SrLaRu2Sn2 (P4mm)
functional: DFT (r2SCAN)
density: 7.146 g/cm³
mean distance to the nearest neighbour: 2.845 Å
lattice constant a: 4.626 Å
lattice constant c: 7.233 Å
mean distance from the Sr site to its 10 nearest neighbours: 3.379 Å

SrCd2TeO6 (R-3)
functional: DFT (r2SCAN)
lowest optical phonon at the zone centre (negative if imaginary): 80.99 cm⁻¹
mean electronic relative permittivity: 3.911
long-wavelength refractive index (mean over directions): 1.978
birefringence (extraordinary less ordinary index): -0.025